Simulation summary

Crystal  Space group  System  Functional  Remark  Result
gas-phase addition of SiH4 to WOF4 to form W(SiH3)(OH)F4  -  -  PBE0-D3(BJ)//ωB97X-D3(BJ)  not checked against measurements  enthalpy change of the reaction at 298 K 102.9 kJ/mol
hydrogenated a-SiCN containing 21 atom % H (Si46N32C26H28 supercell)  -  one Ne atom, most favorable site in one cell, center to nearest glass atom 2.6 Å before insertion, shortest contact after insertion 2.61 Å for Ne–H  PBE0-D3(BJ) on r²SCAN+rVV10 geometries  not checked against measurements; the glass is a bond-switching model  solution energy E_sol (gas-phase reference, negative = bound) -0.08 eV
monoclinic gallium(III) oxide  -  O(i)-O(i) associate, charge +1, spin 1/2, about C1 symmetry, nucleus: O with 1 O at 1.31 Å and 1 Ga at 2.02 Å, part of the defect and with the most spin  r²SCAN on HSE06 geometries  this charge is never the stable one; in a test radical the isotropic part was over 25% off the all-electron value  isotropic hyperfine parameter a for ¹⁷O -70.2 MHz; oxygen-17 anisotropic hyperfine constant b, defined by A∥ = a + 2b -88.2 MHz
molybdenum  -  migration of the Ta(Mo)–V(Mo) pair, path: the lowest for long-range travel  RPBE  -  migration barrier E_m 1.28 eV
interstitial O at the Σ7 (321)[-111] symmetric tilt grain boundary in bcc W  -  0 K tensile test normal to the GB at fixed cross section, one O solute per 0.38 nm² of GB, bicrystal model with 60 sites, 5.5 Å smallest width and 13 Å GB spacing, elongation relative to the clean bicrystal, tension positive  r2SCAN  not fully relaxed  σ_n at ε = 11.25% 18.7 GPa; σ_n at ε = 12% 17.0 GPa
underdense amorphous InGaZnO4 of density 5.24 g/cm³  -  O atom (of a hydroxyl; neighbours Ga at 1.85 Å (which has 4 O), In at 2.18 Å (5 O); H at 0.992 Å; 0.99 Å from the defect) at interstitial H (charge -1; as a hydroxyl; nearest metals Ga at 2.5 Å, In at 2.6 Å, Zn at 2.8 Å, In at 3.0 Å and In at 3.1 Å)  r2SCAN  not checked against measurements; a learned potential made the glass; metals trap two of the electrons, and in HSE06 such forms are almost never as stable as charge +1; without the cell's charged background, about 0.2 eV higher per unit of positive charge; with the core hole its sign may differ  initial-state O 1s core-level shift (CLS) from the mean O binding energy in the defect-free film 0.06 eV; initial-state chemical shift of the O 1s XPS binding energy from the same atom's defect-free value 0.50 eV
zincblende silicon carbide  -  N(i) center, 3C polytype, charge 0, spin 1/2, about C2v symmetry, nucleus: Si with 4 C at 1.79 to 1.90 Å, 1.79 Å from the atom with the most spin, mean of 2 alike  DD-PBE0 on HSE06 geometries  the isotropic part lacks core polarization  Fermi-contact hyperfine coupling a for silicon-29 34.1 MHz; b(²⁹Si) (A∥ = a + 2b) 0.91 MHz
non-crystalline In-Ga oxide of metal composition In:Ga = 1:1  -  In atom (bonded to 6 O; 3.44 Å from the defect) at interstitial H (charge +1; as a hydroxyl; nearest metals Ga at 2.5 Å, Ga at 2.6 Å, In at 2.7 Å, In at 3.0 Å and In at 3.0 Å)  r2SCAN  not checked against measurements; a learned potential made the glass; without the cell's charged background, about 0.2 eV higher per unit of positive charge; with the core hole its sign may differ  initial-state In 1s core-level shift (CLS) from the mean In binding energy in the defect-free film -0.36 eV; initial-state chemical shift of the In 1s XPS binding energy from the same atom's defect-free value 0.15 eV
Si-Si bond cleavage in SiH2(OH)-SiF3 (a cluster model of silicon) by OH⁻ in aqueous solution  -  explicit solvation by 3 further H2O, 1 mol dm⁻³ etchant, by an associative mechanism  ωB97M-V/SMD//B3LYP-D4  this method missed its lab check  electronic energy of the exit-channel complex relative to the separated-reactant asymptote -179.8 kJ/mol
non-crystalline In–Ga–Zn oxide with [In]:[Ga]:[Zn] = 2:1:1  -  Ga atom (bonded to 5 O; 3.95 Å from the defect) at an O vacancy holding two H (charge +2; as one H on metal and a hydroxyl; the missing O was bonded to 3 In and 1 Zn; nearest metals Zn at 1.8 Å, In at 2.1 Å, In at 2.4 Å, In at 2.4 Å and Ga at 3.8 Å)  LAK on r²SCAN geometries  such values missed their lab check; a learned potential made the glass  ⁷¹Ga quadrupolar coupling constant C_Q 18.8 MHz
polar orthorhombic (Pca21) ZrO2 with Gd on 6.25% of the cation sites and Ta on 6.25% of the cation sites  -  stress-free, one quasi-random Zr28Gd2Ta2O64 cell, single domain, axis 1 the long one and 3 along the polarization as counted from fluorite  PBEsol  not checked against measurements  stiffness matrix element C44 79 GPa; stiffness matrix element C55 81 GPa; stiffness matrix element C66 117 GPa
adsorbed CH2CHCH2 on the Si-terminated (011) facet of PtSi (axes chosen so that b < a < c)  -  -  rev-vdW-DF2  this method missed its lab check  ΔE_form (ref. CH4(g) and H2(g)) 1.71 eV
bare CoSi2(111), ending in a Si-Co-Si trilayer  -  surface Co atom (bonded to 7 Si, and to Se of the adsorbate; 0.4 Å below the adsorbate-free surface's top heavy atom) beside intact adsorbed H2Se, coverage 0.91 per nm²  r²SCAN+rVV10  at best metastable, as a reacted form is lower  min. Co-Si bond distance 2.30 angstrom; longest Co–Si bond 2.48 angstrom; Co–Se bond length to the adsorbate 2.38 angstrom
single Co adatom on bare α-quartz SiO2(0001), closed by siloxane bridges  -  -  HSE06//r²SCAN+rVV10  the same calculation in r2SCAN+rVV10 missed its lab check on barriers  ΔE_hop, easy direction 0.092 eV; ΔE_hop, second easiest direction 0.093 eV
Pt5SiTl  P4/mmm, No. 123  r2SCAN-relaxed structure  HSE06 + Boltzmann transport with a constant mean free path  the same calculation in r2SCAN missed its lab check  initial slope dρ_H/dB of the ordinary Hall resistivity for B ∥ a at 295 K (negative if electron-like) 5.19 ×10⁻¹⁰ m³/C; low-field ordinary Hall coefficient R_H at 295 K for B ∥ c 2.60 ×10⁻¹⁰ m³/C; direction-averaged ordinary low-field Hall coefficient R_H at 295 K (negative for electrons) 4.33 ×10⁻¹⁰ m³/C
reaction Ru(chd)(CO)* → Ru(chd)* + CO* on Ru/Si-terminated CsCl-type RuSi(110)  -  chd: 1,3-cyclohexadiene  harmonic transition-state theory on optB88-vdW//rev-vdW-DF2  the same calculation in rev-vdW-DF2 missed its lab check on barriers  log10 of the forward rate constant in s⁻¹ at 200 °C 6.7; log10 of the forward rate constant in s⁻¹ at 300 °C 7.7; log10 of the forward rate constant in s⁻¹ at 400 °C 8.5; log10 of the reverse rate constant in s⁻¹ at 300 °C, per site at unit coverages 8.2